DFT results

Within r²SCAN ΔSCF on r²SCAN+rVV10 geometries, an I atom (bonded to 3 W of the surface) of reacted HI (split into I (on W) and H (on W)) on pristine tungsten (110) substrate (surface coverage 0.88 nm⁻²) (remark: its lab check passed, but had no case like this; other products may be lower) is found to have a core-level I 3d5/2 binding energy (from the Fermi level, calibrated to one measured line) of 620.29 eV.